Calculated properties

[harmonic transition-state theory on optB88-vdW//rev-vdW-DF2] the reaction AlCl* + H* → Al* + HCl* on Al/Sc-terminated Al3Sc(111) (remark: the same calculation in rev-vdW-DF2 missed its lab check on barriers; only an estimate, as no saddle converged): lg(kf/s⁻¹) at 200 °C, site-normalised, unit coverages = -4.9, lg(kf/s⁻¹) at 300 °C, site-normalised, unit coverages = -1.6, lg(kf/s⁻¹) at 400 °C, site-normalised, unit coverages = 0.7, log10 kb (s⁻¹ per site, unit coverages) at 300 °C = 12.7